Calculated properties

AcAm<sub>3</sub>N<sub>4</sub> (No. 65) / DFT-r2SCAN / states at Fermi level with spin-orbit coupling: 0.96 per eV per atom
LaPtAl<sub>11</sub> (No. 12) / DFT-r2SCAN / states at Fermi level with spin-orbit coupling: 0.41 per eV per atom / cohesive energy with spin-orbit coupling: 4.06 eV/atom
WMoTeSeS<sub>2</sub> (No. 156) / r2SCAN+rVV10 / states at Fermi level with spin-orbit coupling: 0.08 per eV per atom
Zr4CoPt (I422) / DFT-r2SCAN / states at Fermi level with spin-orbit coupling: 1.10 per eV per atom / cohesive energy with spin-orbit coupling: 5.84 eV/atom
CaSc<sub>2</sub>Pt<sub>3</sub> (No. 123) / DFT-r2SCAN / states at Fermi level with spin-orbit coupling: 0.51 per eV per atom / cohesive energy with spin-orbit coupling: 5.44 eV/atom
BaAgAuSn<sub>2</sub> (No. 119) / DFT-r2SCAN / states at Fermi level with spin-orbit coupling: 0.35 per eV per atom
GaSn4Se6 (Cc) / r2SCAN+rVV10 / states at Fermi level with spin-orbit coupling: 0.14 per eV per atom
Y4PtAl (F-43m) / DFT-r2SCAN / states at Fermi level with spin-orbit coupling: 0.89 per eV per atom / cohesive energy with spin-orbit coupling: 4.85 eV/atom
Y<sub>4</sub>Rh<sub>2</sub>Au (No. 166) / DFT-r2SCAN / states at Fermi level with spin-orbit coupling: 0.54 per eV per atom
Pt<sub>2</sub>NiAl (No. 225) / DFT-r2SCAN / states at Fermi level with spin-orbit coupling: 0.74 per eV per atom / cohesive energy with spin-orbit coupling: 5.22 eV/atom
NbPd<sub>2</sub>Pt<sub>2</sub> (No. 12) / DFT-r2SCAN / states at Fermi level with spin-orbit coupling: 0.68 per eV per atom
CuAu<sub>6</sub>In (No. 38) / DFT-r2SCAN / states at Fermi level with spin-orbit coupling: 0.30 per eV per atom